Computed values

rhombohedral indium telluride (In2Te) in R-3m, no. 166, at 6 GPa
functional: DFT-HSE06
calculated band gap Eg: 0.00 eV

cubic titanium iron cobalt silicide (TiFeCoSi) in F-43m, no. 216, -0.75% biaxial strain in the (001) plane
functional: DFT (LDA)
remark: doubtful: the smearing may have much effect on the result
spin polarisation near the Fermi level: 52.10 %
maximum atom-resolved spin moment: 0.518 Bohr magnetons